According to r²SCAN+rVV10, a-Si0.73Al0.15Sr0.12Ox (remark: a learned potential made the glass) has a mean Born charge (Al) of 2.66 e, a mean Born charge (O) of -1.68 e, a mean Born charge (Si) of 3.19 e and a mean Born charge (Sr) of 2.43 e.